W (Pm-3n); r2SCAN; density ρ 18.92 g/cm3; signed distance to the hull of all other phases (positive above) 111 meV/atom; cohesion energy 7.86 eV/atom; electronic DOS g(EF) 0.30 per eV per atom [experiment: density = 19 g/cm³ (β (A15)); W (Im-3m): cohesive energy = 849.4 kJ/mol (enthalpy of atomisation)]
Er2NiSn6 (Cmmm); r2SCAN (remark: 4f levels left out); theoretical bandgap 0.00 eV
BiV5O10 (P1); r2SCAN+U; density ρ 5.67 g/cm3; signed distance to the hull of all other phases (positive above) 9 meV/atom
NaNb3O6 (Immm), (100) surface; r2SCAN; γ_surf 0.81 J/m2
Ti3GaO (Cmcm), (132) facet; r2SCAN; γ_surf 2.05 J/m2
Ba2Ag2Se3 (C2/m), wavelength: 850, thickness: 1500, diameter: 30, bias: 3, gap: HSE06, bands: hse06; a photodiode's simulation (drift-diffusion, with HSE06's gap and carriers and r2SCAN+rVV10's spectrum); QE at 850 nm 0.00 %; bandwidth-efficiency product (BEP) 0.00 GHz
Dy2Hg3 (P21/m); linear response in r2SCAN; electron-phonon coupling strength 0.46
Ga11Se16 (P-4m2), (001) facet; r2SCAN; γ_surf 0.23 J/m2